DFT results

Formula, System, Method, Remark, Result
GaAs, "osmium replacing gallium (Os_Ga), N↑ − N↓ equivalent to 1 μB at q = 0 and 2 μB at q = -1", DD-r2SCAN, "the spin is unsure; such barriers missed their lab check, and real ones can be far lower", "classical electron-capture energy barrier from the crossing of the configuration-coordinate curves, initial charge 0 0.00 eV; ΔEb for e⁻ capture (Marcus), initial charge state 0 0.00 eV; Marcus hole-capture barrier, q = -1 2.03 eV"
Nb_6 cluster on clean Si-Co-Si-trilayer-terminated CoSi2(111), "most stable cluster geometry obtained, surface reaction not included", r2SCAN+rVV10, "this method missed its lab check; a larger cell may hold a lower, longer shape; rests on an intact structure that is metastable against reacting with the surface", "adatom detachment energy (one atom, final state an isolated adatom) -1.00 eV; fragmentation energy, N → 4 + 2 atoms, both fragments adsorbed 0.07 eV; fragmentation energy, N → 3 + 3 atoms, both fragments adsorbed -1.29 eV"
layered hexagonal (held flat) ZnS with Ca on 8.33% of the cation sites, "stress-free, one quasi-random Zn44Ca4S48 cell", r2SCAN+rVV10, the same calculation in HSE06 missed its lab check, calculated energy gap (counting any defect levels) 1.97 eV
theta-Al2O3, "complex of an oxygen-site vacancy and carbon replacing oxygen (V_O–C_O), at the energy minimum of the migration path", DD-r2SCAN, a rival form or path lies close; not checked against measurements, "min eig(Pij), elastic dipole tensor, q = -2, EF − E_VBM = 0 (positive for expansion) 7.2 eV; second-largest principal value of the elastic dipole tensor Pij at q = -2 with the Fermi level at the valence band edge (positive sign for expansion) 9.8 eV; maximum eigenvalue of the elastic dipole tensor Pij for q = -2 and EF = E_VBM (positive = expansive) 16.3 eV"
diffusion of S toward the bulk at the Ni/Si-terminated NiSi(111) surface, "a, b, c labelled so that b < a < c, 1.3 S atoms per square nanometre, from the lowest-energy site no deeper than 2.15 Å to the lowest-energy site between 2.15 and 4.3 Å deep", RPBE on rescaled rev-vdW-DF2 geometries, "not checked against measurements; a whole plane shifted sideways, so it may depend on the slab's size; metastable, as a structure with a displaced host atom lies over 1 eV lower; the saddle leads to a state with a displaced host atom; not the effective barrier, as the route passes a lower minimum that would trap the atom", "transition-state energy relative to the initial state, excluding zero-point energy 0.08 eV"
Si, "complex of a substitutional sulfur atom and a substitutional germanium atom (S_Si–Ge_Si), N↑ − N↓ equivalent to 1 μB at q = +1 and 0 μB at q = 0", DD-r2SCAN, such values missed their lab check, PL band width W(0 K) for electron capture by the +1 state 0.06 eV; emission FWHM at 0 K for hole capture in charge state 0 0.06 eV
reaction H2* → 2 H* on Ru(10-15) precovered with 1.2 cymene per nm², "1.69 nm² cell, cymene: p-cymene", rev-vdW-DF2, not checked against measurements; an adsorbed state may be short-lived; it may split as it lands, "energy change of the surface reaction, each species adsorbed on its own -1.09 eV"
α-cristobalite SiO2(101) with 4.9 single silanols per nm², "band of the O-H stretch of OH bonded to Hf and Si (one mode per cell) at the reacting site before the step Hf-O-H* + Ti(OMe)4 → Hf-O-Ti(OMe)3* + MeOH (earlier: HfCl4 binds at O-H and loses Cl as HCl, then H2O replaces the grafted group's Cl with OH, releasing HCl (three times)), 1.6 nm² cell", r2SCAN+rVV10, not checked against measurements, "infrared intensity I⊥ (per cell, field perpendicular to the surface plane) 15 km/mol"